formula & system & method & remark & activation barrier from the adsorbed reactant [eV] \\
\hline
the reaction N2H4* → NH2NH* + H* on Mo(321) precovered with 9.0 CO per nm² & 1.11 nm² cell & r²SCAN+rVV10//rev-vdW-DF2 & the same calculation in rev-vdW-DF2 missed its lab check on clean surfaces' barriers; the layer rearranges into a lower form than its reference; the layer has a lower arrangement that the search missed; counts from the reactant's rearranged layer; the search may have missed a lower arrangement of the layer & 1.31 \\